Crystal & System & Theory & Remark & Out-of-plane electric field in the film (negative if it opposes the polarization) [MV/cm] \\
\hline
a shorted capacitor of wurtzite Al0.67Sc0.33N (0001) between TiN(001) electrodes & 8 cation planes thick, ordered alloy with zigzag chains of the rarer cation, rock-salt TiN strained to fit the film, abrupt single-domain model & RPBE on r2SCAN+rVV10 geometries & not checked against measurements; the electrode is strained by up to 5.6%; a band edge is near the Fermi level in r2SCAN+rVV10, so carriers may spill into the film & -5.6 \\